Computed values

PET-OMat-S (machine-learned potential) run on Ba3SSe2 [Immm] finished: enthalpy of formation = -2.06 eV/atom
PET-MAD-S 1.6 (machine-learned potential) run on CsRbMg2As2 [P4mm] finished: enthalpy of formation = -0.83 eV/atom
HSE06 run on KBiS2 [R3m] finished: enthalpy of formation = -0.79 eV/atom
PBEsol run on SrAl4 [I4/mmm] finished: enthalpy of formation = -0.22 eV/atom
PET-MAD-S 1.6 (machine-learned potential) run on SrPtZn2Ga [Imm2] finished: enthalpy of formation = -0.60 eV/atom
AM05 run on Cs4AuI2Cl [P2/m] (remark: doubtful: it includes the strain energy of another functional's geometry) finished: enthalpy of formation = -1.32 eV/atom
RPA@r2SCAN run on Zr2TiS3H3Cl3 [Cm] finished: enthalpy of formation = -1.38 eV/atom
TPSS run on Nb5TaC3N3 [P3m1] finished: enthalpy of formation = -0.93 eV/atom
PBEsol run on CaMgS2O8 [P-3m1] finished: enthalpy of formation = -2.18 eV/atom
RPA@r2SCAN run on BaLa2Co [R3m] finished: enthalpy of formation = 0.11 eV/atom
PBEsol run on CuInTe2 [R3m] finished: enthalpy of formation = -0.18 eV/atom; vs measured: CuInTe2 (I-42d): formation enthalpy -107.1 kJ/mol
PBEsol run on Fe6Sn3SiGe2 [Immm] finished: enthalpy of formation = 0.08 eV/atom
r2SCAN+D3(BJ) run on Hf3ZrSe6Te2 [P2/m] finished: enthalpy of formation = -1.41 eV/atom
PET-OMat-S (machine-learned potential) run on PrRuSi [P4/nmm] finished: enthalpy of formation = -0.75 eV/atom
r2SCAN+D4 run on TeSeO4 [Ima2] finished: enthalpy of formation = -0.94 eV/atom
r2SCAN run on CuAlC4N4 [P-43m] finished: enthalpy of formation = 0.14 eV/atom
PET-MAD-S 1.6+D3(BJ) (machine-learned potential) run on KMg4As3 [P4/mmm] finished: enthalpy of formation = -0.81 eV/atom
PBEsol run on BaInGa3 [I-4m2] finished: enthalpy of formation = -0.45 eV/atom
PBEsol run on ordered Ba0.5Sr0.5O4 [C2] finished: enthalpy of formation = -1.12 eV/atom
SevenNet-0 (machine-learned potential) run on CdHg2Zn2O5 [R3m] finished: enthalpy of formation = -0.83 eV/atom
SG4 run on Zn3Ge3P3Sb2As [Cm] finished: enthalpy of formation = -0.05 eV/atom
PET-OMat-S (machine-learned potential) run on Sr2IrRhIn4 [Amm2] finished: enthalpy of formation = -0.45 eV/atom
PET-OMat-S (machine-learned potential) run on Ti3Co [P63/mmc] finished: enthalpy of formation = -0.03 eV/atom
LDA run on Ta2Fe2Ir3Rh [Fmmm] (remark: doubtful: it includes the strain energy of another functional's geometry) finished: enthalpy of formation = -0.45 eV/atom
MS-PBEl run on GdSnS [P4/nmm] (remark: doubtful: it includes the strain energy of another functional's geometry) finished: enthalpy of formation = -1.07 eV/atom
MACE-MPA-0 (machine-learned potential) run on WPt2 [I4/mmm] finished: enthalpy of formation = -0.21 eV/atom
rVV10 run on In4P2AsSb [I-42m] (remark: doubtful: it includes the strain energy of another functional's geometry) finished: enthalpy of formation = -0.14 eV/atom
r2SCAN+SOC run on Sc3InB4 [Pmmm] finished: enthalpy of formation = -0.75 eV/atom
RPA@r2SCAN run on β-MoB2 [R-3m] finished: enthalpy of formation = -0.42 eV/atom; vs measured: MoB2 (hexagonal, P6/mmm): formation enthalpy -0.332 eV/atom (298 K)
PBEsol run on Mg5CdHfO8 [Immm] finished: enthalpy of formation = -2.57 eV/atom
PET-OMAD-S (machine-learned potential) run on Ga2AlP2As [Imm2] finished: enthalpy of formation = -0.41 eV/atom
SevenNet-l3i5 (machine-learned potential) run on BaZrAs2O8 [P-3m1] finished: enthalpy of formation = -2.15 eV/atom